Task: estimate the PET-OMat-S (machine-learned potential) result for cubic Fe7InN2 (#225) (remark: without LO-TO splitting).
Answer: ω_max(Γ) 587 cm-1

Task: estimate the DFT-PBEsol result for monoclinic Al4NP2Sb (#6) (using the Ga4NP2Sb cell parameters).
Answer: electronic DOS in a window of about ±0.2 eV centered on the Fermi energy 0.165 states/eV per atom

Task: estimate the HSE06+D3(BJ) result for triclinic C8H6N2O2Te4 (#2).
Answer: formation energy from the elements 0.06 eV/atom

Q: What does B3PW91 give for alpha-NiMoO4?
A: The net spin moment is 0.33 μB per atom.

Q: What does DFT (r2SCAN) give for orthorhombic TaNb2VN4 (#25) ((001) in-plane biaxial strain of +2%)?
A: The a-axis lattice constant is 2.967 Å, the length of lattice vector b is 5.768 Å, the c-axis lattice parameter is 4.967 Å, the crystal density is 9.253 g/cm³, the ⟨d_NN⟩ is 2.183 Å and the min. V–1NN distance is 2.172 Å.

Q: What does r2SCAN+rVV10 give for Pt3Se4 (R-3m)?
A: The formation energy from the elements is -0.39 eV/atom.

Task: estimate the PET-OMat-S (machine-learned potential) result for orthorhombic ordered HgS0.5Te0.5 (#26) (using the Cd2STe cell parameters).
Answer: polycrystalline shear modulus in the Voigt-Reuss-Hill approximation 9.62 GPa, VRH Young's modulus 26.93 GPa, Hill-averaged Poisson ratio 0.400, isotropic aggregate V_P 2.766 km/s, transverse elastic wave velocity in the polycrystal 1.131 km/s and Θ_D (elastic) 121.4 K

Q: What does PET-OMAD-S (machine-learned potential) give for Sn6Pb2TeSe7 (I4/mmm) (remark: without LO-TO splitting)?
A: The ω_max(Γ) is 133 cm-1.